DFT results

beta-Ga2O3 (C2/m), Hf on Ga's site next to a vacancy of Ga, on the Ga site with 4 O neighbours at a mean 1.84 Å and the Ga site with 4 O neighbours at a mean 1.84 Å, net spin 2 μB at charge 0 and 1 μB at charge -1 by HSE06 (remark: it has rearranged away from the named sites; one charge is never the lowest (negative U); the carrier changes its orbital on the way; the host also self-traps holes; from an extrapolated curve; such barriers missed their lab check, and real ones can be far lower) → classical capture barrier from the configuration-coordinate curves (hole capture at charge -1) 0.09 eV
InGaZnO4 (P2/m), vacancy of In next to interstitial H, with its cations ordered, on the In site with 6 O neighbours at a mean 2.19 Å, net spin 1 μB at charge +1 and 0 μB at charge 0 by HISS (remark: one charge is never the lowest (negative U); from an extrapolated curve; such barriers missed their lab check, and real ones can be far lower) → classical capture barrier from the configuration-coordinate curves (hole capture at charge 0) 0.02 eV
zincblende CSi, iron-for-silicon substitution, N↑ − N↓ equivalent to 4 μB at q = 0 and 5 μB at q = -1 by DD-r²SCAN (remark: such barriers missed their lab check, and real ones can be far lower) → classical capture barrier from the configuration-coordinate curves (electron capture at charge 0) 1.08 eV, Marcus capture barrier (electron capture at charge 0) 1.25 eV, Marcus capture barrier (hole capture at charge -1) 0.60 eV
cubic In₂O₃, carbon-for-oxygen substitution, overall spin moment 1 μB when the defect charge is +5, 0 μB when it is +4, metastable arrangement when it is +4 by HSE06 (remark: it has rearranged away from the named sites; one charge is never the lowest (negative U); the same atoms are lower as another defect; an unsure charge correction; from an extrapolated curve; such barriers missed their lab check, and real ones can be far lower) → classical capture barrier from the configuration-coordinate curves (electron capture at charge +5) 0.10 eV, Marcus capture barrier (electron capture at charge +5) 0.08 eV
O₄SiZr (I4₁/amd, #141), nitrogen-for-oxygen substitution, overall spin moment 1 μB when the defect charge is +2, 0 μB when it is +1, metastable arrangement when it is +2 by HISS (remark: one charge is never the lowest (negative U); the same atoms are lower as another defect; from an extrapolated curve; such barriers missed their lab check, and real ones can be far lower) → classical capture barrier from the configuration-coordinate curves (hole capture at charge +1) 0.00 eV
alpha-Al₂O₃ (R-3c, #167), scandium-for-aluminum substitution, N↑ − N↓ equivalent to 1 μB at q = +1 and 0 μB at q = 0 by HISS (remark: from an extrapolated curve; such barriers missed their lab check, and real ones can be far lower) → classical capture barrier from the configuration-coordinate curves (hole capture at charge 0) 0.20 eV, Marcus capture barrier (hole capture at charge 0) 0.20 eV
alpha-GaN, calcium-for-gallium substitution adjacent to a phosphorus-for-nitrogen substitution, overall spin moment 0 μB when the defect charge is +1, 1 μB when it is 0, metastable arrangement when it is 0 by r2SCAN (remark: one vibration describes it poorly; from an extrapolated curve; such barriers missed their lab check, and real ones can be far lower) → classical capture barrier from the configuration-coordinate curves (electron capture at charge +1) 0.08 eV, Marcus capture barrier (electron capture at charge +1) 0.00 eV, classical capture barrier from the configuration-coordinate curves (hole capture at charge 0) 0.65 eV, Marcus capture barrier (hole capture at charge 0) 0.29 eV
α-quartz O₂Si (P3₂21, #154), sulfur-for-oxygen substitution adjacent to a tin-for-silicon substitution, overall spin moment 1 μB when the defect charge is +3, 0 μB when it is +2, metastable arrangement when it is +3 by HSE06 (remark: it has rearranged away from the named sites; one charge is never the lowest (negative U); an unsure charge correction; such barriers missed their lab check, and real ones can be far lower) → classical capture barrier from the configuration-coordinate curves (hole capture at charge +2) 0.23 eV, Marcus capture barrier (hole capture at charge +2) 0.23 eV
anatase O₂Ti (I4₁/amd, #141), nitrogen-for-oxygen substitution, overall spin moment 1 μB when the defect charge is +6, 0 μB when it is +5, metastable arrangement when it is +6 by r2SCAN (remark: it has rearranged away from the named sites; one charge is never the lowest (negative U); an unsure charge correction; the carrier changes its orbital on the way; one charge would lose its carrier to a band; the host also self-traps holes; from an extrapolated curve; such barriers missed their lab check, and real ones can be far lower) → classical capture barrier from the configuration-coordinate curves (hole capture at charge +5) 0.31 eV
hexagonal La₂O₃ (P-3m1, #164), bismuth-for-lanthanum substitution, N↑ − N↓ equivalent to 1 μB at q = -1 and 0 μB at q = -2 by r2SCAN (remark: one charge is never the lowest (negative U); the same atoms are lower as another defect; such barriers missed their lab check, and real ones can be far lower) → classical capture barrier from the configuration-coordinate curves (electron capture at charge -1) 0.00 eV, Marcus capture barrier (electron capture at charge -1) 0.00 eV
beta-N₄Si₃, titanium-for-silicon substitution adjacent to a vacant nitrogen site, N sublattice position coordinated by 3 Si atoms, mean separation 1.73 Å, total spin magnetization 0 μB (charge state +3), 1 μB (charge state +2), metastable state of the +2 defect by HISS (remark: it has rearranged away from the named sites; one charge is never the lowest (negative U); such barriers missed their lab check, and real ones can be far lower) → classical capture barrier from the configuration-coordinate curves (hole capture at charge +2) 0.15 eV, Marcus capture barrier (hole capture at charge +2) 0.15 eV
zircon-type HfO₄Si, cobalt-for-hafnium substitution, N↑ − N↓ equivalent to 3 μB at q = -2 and 2 μB at q = -3 by r2SCAN (remark: from an extrapolated curve; such barriers missed their lab check, and real ones can be far lower) → classical capture barrier from the configuration-coordinate curves (electron capture at charge -2) 0.21 eV, Marcus capture barrier (electron capture at charge -2) 0.22 eV